Simulation summary

Within LAK, As substituting for Ge in Si7Ge in P-43m (1 in 4) (remark: doubtful) is found to have a total spin magnetic moment of the cell of 0.455 μ_B and a largest local spin magnetic moment μ_spin of 0.013 μ_B. A neutral In-on-Te antisite in In2Ga2Se3Te in P3m1 (32-atom cell) was studied in PBE+D3(BJ) (remark: doubtful), where its total spin magnetic moment of the cell equals 1 μ_B. Within r2SCAN+rVV10, F substituting for O in calcite CaCO3 in R-3c (1 in 24) is found to have a total spin magnetic moment of the cell of 1 μ_B and a largest local spin magnetic moment μ_spin of 0.272 μ_B. Within DFT-PBE, substitutional Sb on the Mo site (Sb_Mo) (next to 6 Se) in MoSeTe in P-6m2 (1 in 8) (remark: doubtful) is found to have a total spin magnetic moment of the cell of 0.000 μ_B and a largest local spin magnetic moment μ_spin of 0.000 μ_B. A neutral Ge vacancy (V_Ge) (site 2 of 2) in ordered Cd0.5Zn0.5GeO3 in R3 (40-atom cell) was studied in DFT-PBEsol, where its total spin magnetic moment of the cell equals 4.001 μ_B and its largest local spin magnetic moment μ_spin equals 0.424 μ_B. A neutral Al vacancy (V_Al) in YSc2Al2N5 in C2/m (30-atom cell) was studied in DFT-PBE (remark: doubtful: the moment doesn't fit the electron count, so bands are partly filled on this k-mesh), where its total spin magnetic moment of the cell equals 0.570 μ_B and its largest local spin magnetic moment μ_spin equals 0.143 μ_B. A neutral Ge vacancy (V_Ge) (site 1 of 2) in ordered Sn0.25Ge0.5Si0.25O2 in Cmm2 (24-atom cell) was studied in DFT-PBEsol (remark: doubtful: the moment doesn't fit the electron count, so bands are partly filled on this k-mesh), where its total spin magnetic moment of the cell equals 2.343 μ_B and its largest local spin magnetic moment μ_spin equals 0.567 μ_B. Within DFT-PBE, substitutional Cu on the Pt site (Cu_Pt) in TiPtSi in F-43m (1 in 8) (remark: doubtful: the moment doesn't fit the electron count, so bands are partly filled on this k-mesh) is found to have a total spin magnetic moment of the cell of 0.631 μ_B and a largest local spin magnetic moment μ_spin of 0.070 μ_B. A neutral Al self-interstitial (Al_i) in aluminum nitride (AlN) (48-atom cell) was studied in DFT-PBEsol (remark: doubtful: the moment doesn't fit the electron count, so bands are partly filled on this k-mesh), where its total spin magnetic moment of the cell equals 0.853 μ_B and its largest local spin magnetic moment μ_spin equals 0.030 μ_B. A neutral As vacancy (V_As) in icosahedral boron arsenide (B6As) (28-atom cell) was studied in DFT-PBE, where its total spin magnetic moment of the cell equals 0.967 μ_B and its largest local spin magnetic moment μ_spin equals 0.074 μ_B. Within DFT-r2SCAN, a neutral F vacancy (V_F) (next to 6 Cs) in ordered Cs0.75Rb0.25F in Pm-3m (32-atom cell) is found to have a total spin magnetic moment of the cell of 1 μ_B and a largest local spin magnetic moment μ_spin of 0.022 μ_B. Substitutional Cu on the Sn site (Cu_Sn) (3-fold site) in SnZnSeTe in P3m1 (1 in 8) was studied in rev-vdW-DF2 (remark: doubtful: the moment doesn't fit the electron count, so bands are partly filled on this k-mesh), where its total spin magnetic moment of the cell equals 0.553 μ_B and its largest local spin magnetic moment μ_spin equals 0.108 μ_B. Substitutional Pb on the Ga site (Pb_Ga) (site 1 of 3) in InGa3Al2As6 in P3m1 (1 in 12) was studied in rSCAN (remark: doubtful: the moment doesn't fit the electron count, so bands are partly filled on this k-mesh), where its total spin magnetic moment of the cell equals 0.505 μ_B and its largest local spin magnetic moment μ_spin equals 0.045 μ_B. A neutral P vacancy (V_P) (4-fold site) in niobium diphosphide (NbP2) in C2/m (36-atom cell) was studied in PBE0 (remark: doubtful), where its total spin magnetic moment of the cell equals 0.500 μ_B and its largest local spin magnetic moment μ_spin equals 0.126 μ_B. Within RPBE, a neutral Zr vacancy (site 1 of 2) in Zr2GeSiO8 in I-4 (24-atom cell) is found to have a total spin magnetic moment of the cell of 4 μ_B and a largest local spin magnetic moment μ_spin of 0.504 μ_B. Substitutional Ca on the Sc site (Ca_Sc) in wolframite-type scandium tantalate (1 in 4) was studied in DFT-PBEsol, where its total spin magnetic moment of the cell equals 0.997 μ_B and its largest local spin magnetic moment μ_spin equals 0.111 μ_B.